Relaxed structures from a DFT study of the reaction Rh(C2H4)2(Cp)* → Rh(C2H4)(Cp)* + C2H4* on Rh(211) precovered with 1.7 (Cp) per nm²

They can include metastable forms and reference structures, such as a clean host or a free molecule. Learned potentials proposed many of the starting structures, and made any amorphous part.

A slab (C15H15Rh120), relaxed in rev-vdW-DF2 with the first 60 atoms held:
150
Lattice="13.4753 0 0 -2.6951 13.2031 0 0 0 25" pbc="T T F"
Rh 6.738 0 6
Rh -0.27 1.32 6
Rh 6.199 2.641 6
Rh -0.808 3.961 6
Rh 5.66 5.281 6
Rh -1.347 6.601 6
Rh 5.121 7.922 6
Rh -1.887 9.242 6
Rh 4.582 10.562 6
Rh -2.426 11.883 6
Rh 2.156 0.44 6.778
Rh 8.624 1.76 6.778
Rh 1.617 3.081 6.778
Rh 8.085 4.401 6.778
Rh 1.078 5.721 6.778
Rh 7.546 7.042 6.778
Rh 0.539 8.362 6.778
Rh 7.007 9.682 6.778
Rh 0 11.002 6.778
Rh 6.468 12.323 6.778
Rh 11.05 0.88 7.556
Rh 4.043 2.2 7.556
Rh 10.511 3.521 7.556
Rh 3.504 4.841 7.556
Rh 9.972 6.161 7.556
Rh 2.965 7.482 7.556
Rh 9.433 8.802 7.556
Rh 2.426 10.122 7.556
Rh 8.894 11.443 7.556
Rh 1.887 12.763 7.556
Rh 0 0 8.334
Rh 6.468 1.32 8.334
Rh -0.539 2.641 8.334
Rh 5.929 3.961 8.334
Rh -1.078 5.281 8.334
Rh 5.39 6.601 8.334
Rh -1.617 7.922 8.334
Rh 4.851 9.242 8.334
Rh -2.156 10.562 8.334
Rh 4.312 11.883 8.334
Rh 8.894 0.44 9.112
Rh 1.887 1.76 9.112
Rh 8.355 3.081 9.112
Rh 1.347 4.401 9.112
Rh 7.816 5.721 9.112
Rh 0.808 7.042 9.112
Rh 7.277 8.362 9.112
Rh 0.27 9.682 9.112
Rh 6.738 11.002 9.112
Rh -0.269 12.323 9.112
Rh 4.312 0.88 9.89
Rh 10.78 2.2 9.89
Rh 3.773 3.521 9.89
Rh 10.241 4.841 9.89
Rh 3.234 6.161 9.89
Rh 9.702 7.482 9.89
Rh 2.695 8.802 9.89
Rh 9.163 10.122 9.89
Rh 2.156 11.443 9.89
Rh 8.624 12.763 9.89
Rh 6.18 2.637 10.647
Rh 5.654 5.282 10.639
Rh 13.182 1.317 10.674
Rh 12.647 3.959 10.688
Rh 12.107 6.601 10.674
Rh 5.104 7.924 10.66
Rh 11.573 9.239 10.659
Rh 4.572 10.56 10.66
Rh 11.035 11.876 10.662
Rh 4.026 13.195 10.662
Rh 2.134 0.427 11.385
Rh 8.6 1.741 11.4
Rh 1.575 3.073 11.397
Rh 8.057 4.397 11.395
Rh 1.035 5.722 11.403
Rh 7.516 7.046 11.396
Rh 0.508 8.365 11.414
Rh 6.992 9.693 11.41
Rh -0.015 10.983 11.41
Rh 6.458 12.309 11.414
Rh 11.066 0.864 12.205
Rh 4.035 2.193 12.166
Rh 10.515 3.514 12.169
Rh 3.484 4.85 12.162
Rh 9.978 6.169 12.181
Rh 2.958 7.501 12.189
Rh 9.432 8.822 12.195
Rh 2.425 10.122 12.185
Rh 8.897 11.443 12.192
Rh 1.889 12.738 12.192
Rh 6.449 1.314 13.023
Rh 5.905 3.968 13.019
Rh 5.367 6.604 13.017
Rh 11.85 7.939 13.037
Rh 4.856 9.249 13.029
Rh -2.151 10.569 13.042
Rh 4.307 11.868 13.025
Rh -2.688 13.195 13.024
Rh 12.373 5.297 13.24
Rh 12.93 2.605 13.252
Rh 8.832 0.444 13.683
Rh 1.907 1.74 13.685
Rh 8.268 3.075 13.685
Rh 1.337 4.39 13.723
Rh 7.755 5.716 13.693
Rh 0.821 7.042 13.673
Rh 7.249 8.326 13.675
Rh -0.289 12.342 13.679
Rh 0.221 9.679 13.833
Rh 6.672 10.988 13.828
Rh 4.27 0.897 14.405
Rh 10.613 2.21 14.418
Rh 3.751 3.514 14.404
Rh 10.087 4.801 14.421
Rh 3.218 6.125 14.403
Rh 9.622 7.45 14.404
Rh 2.654 8.779 14.469
Rh 9.093 10.08 14.47
Rh 2.094 11.456 14.472
Rh 8.547 12.751 14.463
C -0.375 2.843 15.477
C 0.276 4.182 15.484
C -0.846 5.16 15.47
H 0.192 1.97 15.82
H -0.672 6.188 15.807
C 11.716 3.014 15.979
C 11.422 4.468 15.978
C 0.375 9.698 15.997
C 6.814 11.016 15.99
H 1.086 4.346 16.22
C 1.452 8.72 16.276
H -0.662 9.481 16.28
C 7.881 10.029 16.274
H 5.775 10.808 16.27
C 0.968 11.024 16.279
C 7.418 12.34 16.268
H 9.515 0.002 16.558
H 1.25 7.69 16.575
H 7.665 9 16.564
C 2.663 9.43 16.572
C 9.098 10.729 16.572
C 2.363 10.861 16.574
H 0.365 11.886 16.568
C 8.812 12.164 16.566
H 11.366 2.391 16.817
H 10.856 4.91 16.812
H 3.546 9.002 17.049
H 9.458 12.9 17.047
H 9.974 10.298 17.057
H 2.999 11.607 17.052
